DFT results

formula; symmetry; system; method; remark; result
the aqueous conversion of [Sn(C2H3N3)(H2O)3]²⁺ (seesaw, singlet, ligand bound by 1 ring N, protonated at ring N) to [Sn(C2H3N3)(H2O)4]²⁺ (square pyramidal, singlet, ligand bound by 1 ring N, protonated at ring N); -; "balanced by liquid water; ligand, in any protonation state: 1,2,4-triazole"; ωB97M-V/SMD//B3LYP-D4 with 12 explicit outer waters and a learned potential's vibrations; "not checked against measurements; unsure by about 10 kJ/mol"; standard Gibbs energy change at 25 °C 17.0 kJ/mol
aqueous half-reaction [SnF(OH)3(H2O)2] + 2 H⁺ + 2 e⁻ ⇌ [SnF(OH)(H2O)2] + 2 H2O; -; -; PBE0-D3(BJ)/SMD//B3LYP-D4 with no outer waters; "the same calculation in ωB97M-V/SMD missed its lab check; the method's mean absolute error on like measurements is 0.38 V"; standard reduction potential vs SHE 0.36 V
the gas-phase dissociative electron attachment e⁻ + CClI2 → CI2 + Cl⁻; -; -; ωB97M-V//ωB97X-D3(BJ); not checked against measurements; thermochemical threshold energy at 0 K -0.41 eV
gas-phase dissociation AsMe2(SMe) → AsMe2 + SMe; -; -; CCSD(T)//ωB97X-D3(BJ); not checked against measurements; bond dissociation energy at 0 K 2.61 eV
Sr-doped tetragonal (P42/nmc) Hf0.5Zr0.5O2 with Sr on 3.12% of cation sites and compensating vacancies on 1.56% of O sites; -; σ = 0, single SQS configuration, Zr16Hf15SrO63; DFT (LDA); "the same calculation in r2SCAN+rVV10 missed its lab check; functionals disagree widely"; "mean static permittivity (at fixed strain) 50.4; lowest principal static permittivity (at fixed strain) 22.1; middle principal static permittivity (at fixed strain) 56.7; highest principal static permittivity (at fixed strain) 72.5"
α-alumina; -; lithium replacing aluminum, most stable configuration of each charge state; DD-r²SCAN; "the supercell may bias an open shell's anisotropy; not checked against measurements"; "slope of the formation energy with tensile biaxial strain in the (001) plane (charge -1, Fermi level at the valence band top) -195 meV/%; slope of the formation energy with tensile strain under uniaxial stress along [100] (charge -1, Fermi level at the valence band top, minimum over orientations) -71 meV/%; slope of the formation energy with tensile strain under uniaxial stress along [100] (charge -1, Fermi level at the valence band top, maximum over orientations) -67 meV/%"
reactant complex of the gas-phase oxygen transfer RhCl(PF3) + N2O → RhOCl(PF3) + N2; -; triplet state; ωB97M-V//ωB97X-D3(BJ); not checked against measurements; enthalpy at 298 K relative to the separated reactants -25.1 kJ/mol
tetragonal (P42/nmc) ZrO2 with Si on 6.25% of the cation sites; -; stress-free, one quasi-random Zr30Si2O64 cell; DFT-PBEsol; not checked against measurements; calculated band gap (counting any defect levels) 4.04 eV
gas-phase dissociative electron attachment e⁻ + SeMe(CF3) → Se(CF3)⁻ + CH3; -; -; r²SCAN-D4//ωB97X-D3(BJ); not checked against measurements; thermochemical threshold energy at 0 K -0.25 eV
HfF4(100); -; reaction Hf(HCOO)3* + F* + HCOOH(g) → Hf(HCOO)4* + HF(g) at a top Hf atom (originally bonded to 6 F), 1.52 nm² cell; RPBE//r²SCAN+rVV10; "not checked against measurements; a state may be metastable"; reaction energy of the ligand's uptake 1.35 eV
amorphous In-Ga-Zn-O (In:Ga:Zn = 1:1:2); -; "O atom (neighbours Zn at 1.83 Å (which has 3 O), Zn at 1.92 Å (4 O), In at 2.10 Å (4 O); 3.96 Å from the defect) at an O vacancy holding one H (charge -1; as H on metal; the missing O was bonded to 3 In and 1 Zn; nearest metals Zn at 1.9 Å, In at 2.2 Å, In at 2.6 Å, In at 3.1 Å and Zn at 3.7 Å)"; HSE06 ΔSCF on r²SCAN geometries; "not checked against measurements; a learned potential made the glass; metals trap two of the electrons, and in HSE06 such forms are almost never as stable as charge +1; includes a lasting rearrangement of the glass; without the cell's charged background, about 0.2 eV higher per unit of positive charge"; core-level O 1s binding-energy shift (relative to its element's mean in the defect-free film) -1.05 eV
non-crystalline Si3N4 with 4.3 surface NH2 and 4.3 surface NH per square nanometer; -; "reaction C7H5O2* + H* → PhCOOH at a full inhibitor layer of benzoic acid (bound by PhCOOH + NH2* → C7H5O2* + NH3; 4.3 per nm²), A = 1.16 nm² per cell"; transition-state theory on rev-vdW-DF2//r²SCAN+rVV10; "r2SCAN+rVV10 missed its lab check on layers' densities and losses; its edge-sharing tetrahedra may be unusually reactive; one patch of a glass that a learned potential made; the saddle may be that of another motion; the slab has a lower form"; "Arrhenius activation energy of the forward reaction (250 °C) 2.26 eV; log10 of the rate constant of the forward reaction in s⁻¹ (250 °C) -8.0"
gaseous VBr; -; name: vanadium monobromide; PBE0-D3(BJ)//ωB97X-D3(BJ); "not checked against measurements; a ground state's spin is unsure"; "adiabatic electron affinity 1.00 eV; anion vertical detachment energy 1.07 eV"
gaseous FeO; -; name: iron monoxide; binary-encounter-Bethe (BEB) theory on Hartree-Fock orbitals with an ωB97M-V threshold; "not checked against measurements; its ionization threshold is unsure; Hartree-Fock's electronic state may differ from DFT's"; "electron-impact ionization rate coefficient (Maxwellian electrons, kT = 2 eV) 2.4e-16 m³/s; electron-impact ionization rate coefficient (Maxwellian electrons, kT = 3 eV) 1.5e-15 m³/s; electron-impact ionization rate coefficient (Maxwellian electrons, kT = 5 eV) 7.7e-15 m³/s; electron-impact ionization rate coefficient (Maxwellian electrons, kT = 10 eV) 3.4e-14 m³/s"
wurtzite Zn0.67Mg0.33O with Hf on 2.08% of the cation sites and compensating vacancies on 2.08% of the cation sites; -; stress-free, one quasi-random Zn30Mg16HfO48 cell; r²SCAN+rVV10; -; "effective coordination number of Zn 4.0; mean bond length of Zn 1.971 Å; effective coordination number of Mg 4.0; mean bond length of Mg 1.964 Å; effective coordination number of Hf 4.7; mean bond length of Hf 2.022 Å"
O3 on amorphous Si2N2O with 1.7 NH2/nm², 3.4 OH/nm² and 3.4 NH/nm²; -; molecularly adsorbed at 0.85 per nm²; r²SCAN+rVV10; "the gap nearly closes, so it's sensitive to the cell and method; one small patch, and a learned potential made the glass; the surface is metastable, as it has a lower form; at best metastable, as a reacted form is lower in r2SCAN+rVV10"; "shortest hydrogen bond (N-H···O, from the surface's H to the acceptor) 2.19 Å; largest change in O-O bond length on adsorption 0.016 Å"
cubic trimolybdenum silicide; No. 223; freestanding NW (wire axis ∥ [100], D = 0.55 nm), Mo6Si2 per period, 8 atoms in total; RPBE on rescaled r²SCAN geometries; not checked against measurements; "excess energy over the bulk crystal (0 K) 1.674 eV/atom; excess energy per nominal surface area (0 K) 2.49 J/m²"
Ta2O5 (amorphous, surface OH: 4.7 nm⁻²); -; "band of the torsion of OH bonded to Ta (mixed with the Ta-O stretch of OH bonded to Ta; one mode per cell), in-plane cell area of 1.3 nm²"; r²SCAN+rVV10; one small patch, and a learned potential made the glass; share of the named motion in the band 72 %
bare RuAl(110); -; "C atom (bonded to 3 H and N; one of 4 alike) of intact adsorbed SiMe2(NMe2)2, coverage 1.00 per nm²"; r²SCAN ΔSCF on r²SCAN+rVV10 geometries; "its lab check passed, but had no case like this; the hole is probably overscreened in this small cell"; core-level C 1s binding energy (from the Fermi level, calibrated to one measured line) 285.91 eV
monoclinic hafnium oxide; -; ruthenium replacing hafnium, charge 0, spin 1, about C1 symmetry, nucleus: O with 1 Ru at 2.11 Å and 3 Hf at 2.15 to 2.27 Å, 2.11 Å from the atom with the most spin; DD-PBE0 on HSE06 geometries; -; "isotropic ¹⁷O hyperfine coupling a -6.39 MHz; axial ¹⁷O hyperfine coupling b (A∥ = a + 2b) 2.42 MHz; quadrupole coupling eQVzz/h of ¹⁷O -2.76 MHz; net spin on the atom (in its Voronoi cell) 0.048 electrons"
gaseous LaFCl2; -; name: dichlorofluorolanthanum; ωB97X-D3(BJ); -; "La-F distance 2.130 Å; La-Cl distance (center to ligand) 2.608 Å; Cl-La-Cl angle 121 degrees; smallest Cl-La-F angle 117 degrees; largest Cl-La-F angle 118 degrees"
4H-silicon carbide; No. 186; nickel replacing silicon, 4H polytype, charge +1, spin 1/2, on the hexagonal site of Si, about Cs symmetry, nucleus: Ni with 4 C at 1.92 to 1.94 Å, part of the defect and with the most spin; PBEsol on HSE06 geometries; not checked against measurements; quadrupole coupling eQVzz/h of ⁶¹Ni -35.6 MHz
monoclinic IGZO; No. 10; oxygen-site vacancy, cation-ordered structure, O site coordinated by 1 Ga + 3 In, average distance 2.15 Å, total magnetic moment 0 μB for q = +2 and 1 μB for q = +1, metastable configuration for q = +1; HISS; "one charge is never the lowest (negative U); from an extrapolated curve; such values missed their lab check"; "relaxation energy (charge +1, from the geometry of charge +2) 0.95 eV; Huang Rhys factor (charge +1, from the geometry of charge +2) 36"
silicon-I; -; single vacancy neighboring oxygen at an interstitial site, charge +1, spin 1/2, about C2v symmetry, nucleus: Si with 3 Si at 2.32 to 2.33 Å, with the most spin, mean of 2 alike; PBEsol on HSE06 geometries; "another electronic state than HSE06's; the isotropic part lacks core polarization"; "isotropic ²⁹Si hyperfine coupling a -12.2 MHz; axial ²⁹Si hyperfine coupling b (A∥ = a + 2b) -8.09 MHz"
trigonal Al3 Pt2; No. 164; platinum-site vacancy; DFT-PBEsol; the same calculation in r2SCAN missed its lab check on diffusion in compounds; "migration barrier (in the basal plane) 2.53 eV; activation energy of diffusion, formation plus migration (in the basal plane, stoichiometric crystal at 300 °C) 4.05 eV"
Co-doped tetragonal (P42/nmc) HfO2 with Co on 9.38% of cation sites and compensating vacancies on 4.69% of O sites; -; σ = 0, single SQS configuration, Hf29Co3O61; r²SCAN+rVV10; the tetragonal cell is distorted, and is tetragonal only on average; "effective coordination number of Co 4.5; mean bond length of Co 2.039 Å; effective coordination number of Hf 6.7; mean bond length of Hf 2.131 Å; effective coordination number of O 3.5; mean bond length of O 2.127 Å"
Pd2Al; Pnma; -; rev-vdW-DF2; counts from a falsely ferromagnetic state of an element; harmonic enthalpy of formation at 298 K -0.825 eV/atom
product complex of the gas-phase ligand exchange Pt(MeCp)(CH3)3 + BH3 → PtH(MeCp)(CH3)2 + BH2CH3; -; in the singlet electronic state; PBE0-D3(BJ)//ωB97X-D3(BJ); not checked against measurements; enthalpy at 298 K relative to the separated reactants -100.6 kJ/mol
fcc Cu bicrystal with an asymmetric 52.2° Σ75 boundary (3 -4 0)∥(2 -11 10) and interstitial H at the boundary; -; 151 sites prescreened with a machine-learned potential, this one at rank 1 from the most stable, 1.04 solute atoms per square nanometre; DFT-PBEsol; "not checked against measurements; may depend on the cell's size"; segregation energy from its most stable site in bulk Cu (negative if bound) -0.23 eV
polar orthorhombic (Pca21) HfO2 with Sn on 6.25% of the cation sites; -; (001) film at +2% biaxial strain, one quasi-random Hf30Sn2O64 cell; r²SCAN+rVV10; -; "density 10.060 g/cm³; effective polar phonon frequency 285 cm-1"
a-In2O3; -; "In atom (with a share of the trapped electrons; neighbours O at 2.15, 2.23, 2.24, 2.36 and 2.36 Å; nearest metal In at 2.85 Å; 3.03 Å from the defect) at interstitial H (charge -1; as a hydroxyl; nearest metals In at 2.2 Å, In at 2.4 Å, In at 2.5 Å, In at 3.0 Å and In at 3.4 Å)"; LAK ΔSCF on r²SCAN geometries; "not checked against measurements; a learned potential made the glass; it may ionize in a larger cell; metals trap two of the electrons, and in HSE06 such forms are almost never as stable as charge +1; without the cell's charged background, about 0.2 eV higher per unit of positive charge"; core-level In 3d binding-energy shift (relative to its element's mean in the defect-free film) -0.15 eV
orthorhombic ScRuSi; -; (110)-oriented single crystal, current in the (110) plane at 90° to [001], completely diffuse boundary scattering at the surfaces; r²SCAN + a Boltzmann size-effect model; "not checked against measurements; its bulk resistivity comes from a calculation that missed its lab check"; "thin-film resistivity at 295 K (5 nm thick) 133 μΩ cm; thin-film resistivity at 295 K (10 nm thick) 119 μΩ cm; thin-film resistivity at 295 K (20 nm thick) 113 μΩ cm"